First-principles data

polar orthorhombic (Pca21) Hf0.5Zr0.5O2 ((001) film at -3% biaxial strain, one quasi-random Hf16Zr16O64 cell) was studied in r²SCAN+rVV10 (remark: not checked against measurements), where its tr(ε^S)/3 (static, relative) equals 20.8, its κ along the surface normal of the film (static, fixed strain) equals 22.8, its orientationally averaged ε∞ equals 4.92, its static k value along the long a-axis at fixed strain equals 18.2, its κ along b (static, fixed strain) equals 21.5 and its ε33^S (static, polar axis c) equals 22.8.
Within LDA, monoclinic (P21/c) Hf0.5Zr0.5O2 with Ca on 6.25% of the cation sites and W on 6.25% of the cation sites (stress-free, one quasi-random Hf14Zr14Ca2W2O64 cell) is found to have a tr(ε^S)/3 (static, relative) of 19.5, a smallest principal value of εr^S (static) of 15.9, an intermediate principal static dielectric constant at constant strain of 20.5 and a maximum principal value of the clamped static dielectric tensor (constant strain) of 22.1.
perovskite SrTiO3 with 1 Sr replaced by La and 1 Ti by Al in a supercell of 8 formula units (one quasi-random cell, stress-free, space group P1, pseudocubic axes a ≤ b ≤ c, single domain at 0 K and fixed strain) was studied in PBEsol (remark: the same calculation in r2SCAN+rVV10 missed its lab check; the cell is polar, so this may be a frozen ferroelectric's response; omits the quantum motion that keeps real SrTiO3 non-polar), where its average static permittivity ⟨εs⟩ equals 287, its εs along a equals 328, its static permittivity εb equals 286 and its static relative permittivity along the c axis equals 248.
P42/nmc-phase ZrO2 with 12.5% Si on the cation sublattice, dopants filling neighbouring cation planes one by one, the planes normal to the c axis of the polar phase (stress-free, Zr28Si4O64 cell) was studied in PBEsol (remark: the same calculation in r2SCAN+rVV10 missed its lab check; the tetragonal cell is distorted, and is tetragonal only on average), where its tr(ε^S)/3 (static, relative) equals 33.4, its smallest principal value of εr^S (static) equals 20.5, its intermediate principal static dielectric constant at constant strain equals 36.8 and its maximum principal value of the clamped static dielectric tensor (constant strain) equals 42.8.